Simulation summary

interstitial H near the interface of Al2O3 on Al0.25Ga0.75N(0001), 3.8 Å into the amorphous Al2O3 from interface 1, the Ga face, (0001), of Al0.25Ga0.75N against Al2O3, bonded to 1 O at charge +1, bonded to 2 Al at charge -1 | HSE06 hybrid DFT (remark: one site in one model; one charge is only metastable; its depth differs with its charge; this method missed its lab check) | thermodynamic charge transition level ε(+1/0) referenced to the Al₀.₂₅Ga₀.₇₅N valence band maximum: 4.62 eV | (+1/0) charge transition level below the CBM of Al₀.₂₅Ga₀.₇₅N: -0.90 eV | thermodynamic charge-state transition energy (+1/0) measured from the valence band top of amorphous Al₂O₃: 5.15 eV | CTL (+1/0) depth below the a-Al₂O₃ CBM: 0.29 eV
an N vacancy near the interface of Si3N4 on the polar faces of Al0.25Ga0.75N, 4.0 Å into the amorphous Si3N4 from interface 2, the N face, (000-1), of Al0.25Ga0.75N against Si3N4, at a site bonded to 3 Si | HSE06 hybrid DFT (remark: one site in one model; the defect moves or rebonds away from this site; this method missed its lab check) | thermodynamic charge transition level ε(+1/-1) referenced to the Al₀.₂₅Ga₀.₇₅N valence band maximum: 3.40 eV | (+1/-1) charge transition level below the CBM of Al₀.₂₅Ga₀.₇₅N: 0.33 eV | thermodynamic charge-state transition energy (+1/-1) measured from the valence band top of amorphous Si₃N₄: 2.75 eV | CTL (+1/-1) depth below the a-Si₃N₄ CBM: 1.70 eV